Simulation summary

Calculations on the band of the Si-Si stretch of SiH bonded to two Cl and Si (mixed with the motion of the slab's own bonds; symmetric Si-Cl stretch of Cl bonded to Si; one mode per cell) at the reacting site after the step SiH2Cl2(g) → SiHCl2* + H* (at two neighbouring top atoms (bare Si and bare Si)) on H/Si(111) (H-capped everywhere but the reacting site) (cell covering 1.2 square nanometres) with rev-vdW-DF2 (remark: not checked against measurements; the product may have lower forms; less sure, as it couples to atoms that were held) yield an IR band intensity per simulation cell (electric field along the surface normal) of 2.2 km/mol.
Calculations on a substrate-free Hf0.5Zr0.5O2 film with a thickness of 6 cation layers, cut parallel to the (100) plane of the polar Pca21 crystal (polar axis along c, alternating Hf and Zr planes, 1 HCl adsorbed per 26 Å² surface cell on each side) with r²SCAN+rVV10 (remark: not checked against measurements) yield an effective coordination number in cation layer 1, counted from the positively polarized surface of 6.1, an effective coordination number in cation layer 2, counted from the positively polarized surface of 6.5, an effective coordination number in cation layer 3, counted from the positively polarized surface of 6.7, an effective coordination number in cation layer 4, counted from the positively polarized surface of 6.7, an effective coordination number in cation layer 5, counted from the positively polarized surface of 6.5 and an effective coordination number in cation layer 6, counted from the positively polarized surface of 6.0.
With PBE0-D3(BJ)/SMD//B3LYP-D4, we obtain for aqueous Si-C bond breaking by two HF etchant molecules in the Si(OSiH3)3-CH3 cluster model of low-k carbon-doped oxide (associative reaction path, 1 M etchant as a preformed complex, 3 added explicit waters) (remark: this method missed its lab check) a Gibbs energy change ΔG for forming the prereaction complex from the separated reactants at 25 °C of 32.6 kJ mol⁻¹, a G(TS1) − G(separated reactants) for Si–F bond formation with H transfer at 25 °C of 90.9 kJ mol⁻¹, a Gibbs free energy of the intermediate (adduct) relative to the separated reactants at 25 °C of 77.8 kJ mol⁻¹, a G_rel of TS2 (Si–C scission + 2 H transfers, 25 °C, zero at isolated reactants) of 179.3 kJ mol⁻¹ and a free energy of the product complex with respect to the isolated reactants at 25 °C of -51.3 kJ mol⁻¹.
Calculations on H2O adsorbed on a full inhibitor layer of pivalic acid (bound by tBuCOOH → C5H9O2* + ½ H2; 3.4 per nm²) on clean Cu(111) (cell footprint 1.48 nm²) with rev-vdW-DF2//r²SCAN+rVV10 (remark: r2SCAN+rVV10 missed its lab check on layers' densities and losses) yield a molecular adsorption energy, E(surface + molecule) − E(surface) − E(molecule) of -0.99 eV.
With ωB97X-D3(BJ), we obtain for the gas-phase oxidative addition Ir(C2H4)Cp + CH3OH → IrH(C2H4)(CH3O)Cp a molar activation entropy from infinitely separated reactants along the singlet reaction path at 1 bar and 298 K of -178.6 J/(mol K) and a zero-point vibrational energy contribution to the enthalpy of activation from separated reactants along the singlet path of -0.9 kJ mol⁻¹.
With B3LYP-D4/C-PCM, we obtain for the aqueous cleavage of the Si-O bond of Si(OSiH3)(OH)2-OSiH3 (a cluster model of SiO2) by two HF (3 further explicit waters, etchant at 1 mol/L, its parts already together, associative path) (remark: this method missed its lab check) a Gibbs free energy increase at 25 °C between the two points that define the ωB97M-V barrier of 67.3 kJ mol⁻¹.
Calculations on the gas-phase reaction GaH2(NHMe) → GaH + MeNH2 with ωB97M-V//PBE0-D3(BJ) (remark: not checked against measurements) yield a HTS − H_reactants at 298 K, single step of 260.9 kJ mol⁻¹, a one-step activation free energy at 298 K and 1 bar of 260 kJ mol⁻¹, a one-step activation free energy at 500 K and 1 bar of 260 kJ mol⁻¹ and a one-step activation free energy at 700 K and 1 bar of 260 kJ mol⁻¹.
Calculations on a Ga atom (bonded to 4 O at 1.82 to 1.90 Å) in amorphous Ga-Zn oxide (Ga:Zn = 5:1) (defect-free, quenched sample 2) with r²SCAN with semicore states (remark: such values missed their lab check; a learned potential made the glass) yield a NQCC C_Q for Ga-71 of -24.2 MHz.
Calculations on the reaction Al(CH3CH(CH2)CH3)Cl2* → Al(CH3CH(CH2)CH3)Cl* + Cl* on Al/Sc-terminated Al3Sc(111) with harmonic transition-state theory on optB88-vdW//rev-vdW-DF2 (remark: the same calculation in rev-vdW-DF2 missed its lab check on barriers) yield a log10 k_fwd (s⁻¹) at 200 °C of 12.0, a log10 k_fwd (s⁻¹) at 300 °C of 12.1, a log10 k_fwd (s⁻¹) at 400 °C of 12.1, a log10 of the reverse rate constant in s⁻¹ at 300 °C, per site at unit coverages of 10.4 and a base-10 logarithm of the reactive sticking coefficient at 300 °C of 0.0.
With r²SCAN-D4//ωB97X-D3(BJ), we obtain for the gas-phase dissociative electron attachment e⁻ + Me2SO → CH3S(O)CH2 + H⁻ (parent molecule: dimethyl sulfoxide) (remark: not checked against measurements) a thermochemical onset at 0 K of 3.40 eV.
With ωB97M-V//ωB97X-D3(BJ), we obtain for the breakup of the free negative ion MoO2(NH2)⁻ into MoO(NH2)⁻ and O fragments (remark: not checked against measurements) a dissociation energy (T = 0 K) of 7.20 eV.
Calculations on an O dangling bond (backed by one Si) with added H near the interface of SiO2 on Si(001) (model 2) (3.8 Å into the a-SiO2 from interface 2) with HSE06 (remark: one site in one model; shallow levels aren't counted; a lower structure may be missing) yield a stable charge state throughout the Si band gap of 0.00 e.
Calculations on the reaction Hf-O-H* + Ti(OMe)4 → Hf-O-Ti(OMe)3* + MeOH (next cycle's ligand exchange; following O-H* + HfCl4 → O-HfCl3* + HCl and then O-HfCl3* + H2O → O-HfCl2(OH)* + HCl and then O-HfCl2(OH)* + H2O → O-HfCl(OH)2* + HCl and then O-HfCl(OH)2* + H2O → O-Hf(OH)3* + HCl; the grafted Hf is bonded to one O and one OH of the surface) on hydroxylated α-cristobalite SiO2(101) with 4.9 single silanols per nm² (cell cross-section 1.63 nm² parallel to the surface) with HSE06-D3(BJ)//r²SCAN+rVV10 (remark: r2SCAN+rVV10 missed its lab check on barriers) yield an Ea from the adsorbed state of 0.85 eV, a transition-state energy relative to the separated reactants of -1.15 eV, a ΔE‡_rev (adsorbed products) of 0.76 eV and a maximum uphill energy along the full pathway through desorption, from any state to any later one of 1.10 eV.
With LDA, we obtain for wurtzite Al0.67Sc0.33N with Be on 8.33% of the cation sites and O on 8.33% of the anion sites (stress-free, one quasi-random Al28Sc16Be4N44O4 cell, single domain) (remark: the same calculation in r2SCAN+rVV10 missed its lab check; uncertain, as one strain is very soft; functionals disagree widely) a piezoelectric charge constant d33 of 45.0 pm/V.
Calculations on NH3* + Cl* -> NH2* + HCl* on Al/Ir-terminated IrAl (110) with harmonic transition-state theory on RPBE//rev-vdW-DF2 (remark: a lower minimum lies just before the saddle) yield a log₁₀(k1/s⁻¹), forward step, per site with θ = 1 for each adsorbed reactant, T = 200 °C of -2.4, a log₁₀(k1/s⁻¹), forward step, per site with θ = 1 for each adsorbed reactant, T = 300 °C of 0.0 and a log₁₀(k1/s⁻¹), forward step, per site with θ = 1 for each adsorbed reactant, T = 400 °C of 1.7.
Calculations on interstitial B in 4H-SiC (P63mc) (4H polytype, charge +1, C3v symmetry) with RPBE at r²SCAN's lattice yield an interatomic distance d_B–C from the defect B, averaged over 3 adjacent C atoms of 1.738 Å.
Calculations on H* + TiF2* → HF* + TiF* on Si-terminated C54-structured TiSi2(111) with rev-vdW-DF2 (remark: the saddle is only one stage's, and another may be higher; DFT didn't follow the whole path) yield a length of the breaking Ti-F bond in the transition state of 2.06 Å, a F-H bond length in the transition state (forming bond) of 1.19 Å, a magnitude of the imaginary frequency at the transition state in the rigid-slab approximation of 1010 cm^-1, a Bader charge on the adsorbate in the transition state (net) of 0.49 e and an E_ZPE(TS) − E_ZPE(IS) of -0.08 eV.
With r²SCAN, we obtain for fluorine substituting for oxygen in amorphous indium gallium zinc oxide (In:Ga:Zn = 2:1:2) (remark: a learned potential made the glass; not checked against measurements; some sites trap no further electrons; some of its traps are shallow in r2SCAN, and may ionise in a larger cell) a standard deviation of the (+1/-1) charge transition level over sites of 0.26 eV.
Calculations on a substrate-free ZrO2 film with a thickness of 8 cation layers, cut parallel to the (110) plane of the polar Pca21 crystal (in-plane variable-cell relaxation, area A taken as cut, bare surfaces, polar axis ∥ [001]) with r²SCAN on r²SCAN+rVV10 geometries (remark: not checked against measurements) yield a surface energy (mean of both faces) of 1.63 J m⁻², a relative energy with the bulk monoclinic (P21/c) phase set to zero of 523.7 meV per cation, a parent-crystal ΔE vs. bulk monoclinic (P21/c) of 50.0 meV per cation and an absolute vacuum-level difference between the two surfaces of 0.00 eV.
Calculations on dissociative electron attachment to gas-phase CF2BrI yielding CFBrI⁻ + F with ωB97M-V//ωB97X-D3(BJ) (remark: not checked against measurements) yield a thermochemical onset at 0 K of 2.43 eV.
With RPBE + harmonic transition-state theory on rescaled rev-vdW-DF2 geometries and vibrations, we obtain for diffusion of subsurface C toward the W(110) surface (1.8 C atoms/nm², from the lowest-energy site at a depth of 2.15–4.3 Å to the lowest-energy site within 2.15 Å below the surface) a decimal logarithm of the rate constant k in reciprocal seconds at 200 °C of -4.8, a decimal logarithm of the rate constant k in reciprocal seconds at 300 °C of -1.7 and a decimal logarithm of the rate constant k in reciprocal seconds at 400 °C of 0.5.
With PBEsol at r²SCAN's lattice, we obtain for B_Ga in zinc-blende GaAs (F-43m) (charge 0, Td symmetry, local vibrational mode: the only one, 3-fold degenerate) a harmonic vibrational frequency (64-site supercell, single k-point) of 506 cm^-1.
Calculations on the reaction Hf(N(CH3)2)N* + H* → HfN* + HN(CH3)2* on Hf/N-terminated HfN(100) with harmonic transition-state theory on optB88-vdW//rev-vdW-DF2 (remark: the same calculation in rev-vdW-DF2 missed its lab check on barriers; the program warned about an electronic state; the saddle is only one stage's, and another may be higher; DFT didn't follow the whole path) yield a log₁₀(k1/s⁻¹), forward step, per site with θ = 1 for each adsorbed reactant, T = 200 °C of -8.1, a log₁₀(k1/s⁻¹), forward step, per site with θ = 1 for each adsorbed reactant, T = 300 °C of -4.3, a log₁₀(k1/s⁻¹), forward step, per site with θ = 1 for each adsorbed reactant, T = 400 °C of -1.6 and a log10 of the reverse rate constant in s⁻¹ at 300 °C, per site at unit coverages of 7.0.
With PBEsol on r²SCAN geometries, we obtain for Hf-for-Ta substitution in amorphous Ta2N (mean across local environments, one per site) (remark: not checked against measurements; a learned potential made the glass) a substitution energy with bulk Hf and bulk Ta as reference states of -0.53 eV.